Calculated properties

Calculations on an O atom (bonded to 1 In and 2 Ga; 2.56 Å from the defect) at interstitial H (charge -1; as H on metal; nearest metals In at 1.8 Å, Ga at 1.9 Å, Ga at 2.5 Å, Ga at 2.8 Å and In at 3.8 Å) in amorphous InGaZnO4 generated with a cooling rate of 3 K/ps with LAK on r2SCAN geometries (remark: such values missed their lab check; a learned potential made the glass; usually not the lowest form at this charge; includes a lasting rearrangement of the glass) yield an electric quadrupole coupling constant C_Q of the O-17 nucleus of 5.74 MHz.

Calculations on gaseous Hf(NMe2)(OH)2 (name: (dimethylamido)dihydroxohafnium) with binary-encounter-Bethe (BEB) theory on Hartree-Fock orbitals with an ωB97M-V threshold (remark: not checked against measurements; Hartree-Fock's electronic state may differ from DFT's) yield a 8 eV total electron ionisation (EI) cross-section of 0.507 Å², a 10 eV total electron ionisation (EI) cross-section of 1.10 Å², a 12 eV total electron ionisation (EI) cross-section of 1.75 Å², a 15 eV total electron ionisation (EI) cross-section of 3.14 Å², a 20 eV total electron ionisation (EI) cross-section of 6.30 Å² and a 30 eV total electron ionisation (EI) cross-section of 11.0 Å².

Calculations on a vacancy–S defect pair (v(O)–S(O)) in α-quartz O2Si (net spin 1 μB at charge -1 and 0 μB at charge -2, in a metastable form at charge -2) with DD-r2SCAN (remark: the same atoms are lower as another defect) yield a charge-state transition level (−/2−) referenced to the VBM of 9.98 eV and a charge-state transition level (−/2−) under the CBM of 0.60 eV.

With r2SCAN molecular dynamics, we obtain for one impact of a neutral 15 eV Ar atom on bare m-HfO2(-111) surface (incident along the normal, aimed at a point 0.1 Å from the highest Hf atom, on a line that passes 1.69 Å from O at the top and 0.10 Å from Hf 0.9 Å below the top, slab at 0 K, at the moment of the greatest force on the projectile) (remark: one trajectory, not a mean) a force felt by the impacting particle of 44.5 eV/Å, a nearest-neighbour projectile–Hf separation dNN of 1.71 Å, a depth of the incident particle beneath the highest host atom (negative when above) of -0.75 Å and an Ek(projectile) of 0.34 eV.